DFT results

B3LYP-D4/C-PCM run on third transition state in the aqueous cleavage of the V-O bond of VO(OH)2-OVO(OH)2 (a cluster model of V2O5) by H2O2 (keeping its O-O bond), 3 further explicit waters, etchant at 1 mol/L, a path on which the metal first binds the new group; at this point: V-O forms and H transfer finished: d(V–O) for the bond to the leaving group = 1.757 angstrom, magnitude of the imaginary frequency ν‡ = 108 1/cm, V-O distance (forming bond) = 2.568 angstrom, entering group–reaction centre–leaving group angle = 138 °
ωB97X-D3(BJ) run on gaseous VOF⁻, quartet, anion of: fluorooxovanadium finished: distance between V and O = 1.637 angstrom, distance between V and F = 1.877 angstrom, F–V–O interatomic angle = 142 °
ωB97X-D3(BJ) run on gaseous VOCl, name: chlorooxovanadium finished: distance between V and O = 1.571 angstrom, distance between V and Cl = 2.265 angstrom, Cl–V–O interatomic angle = 150 °
ωB97X-D3(BJ) run on gaseous VOCl3, name: trichlorooxovanadium finished: distance between V and O = 1.531 angstrom, distance from the vanadium centre to a ligand chlorine atom = 2.125 angstrom, θ_Cl-V-Cl = 111 °, Cl–V–O interatomic angle = 108 °
ωB97X-D3(BJ) run on gaseous V(O)Me⁺, doublet, cation of: methyloxovanadium finished: distance between V and O = 1.519 angstrom, distance between V and C = 1.971 angstrom, C–V–O interatomic angle = 109 °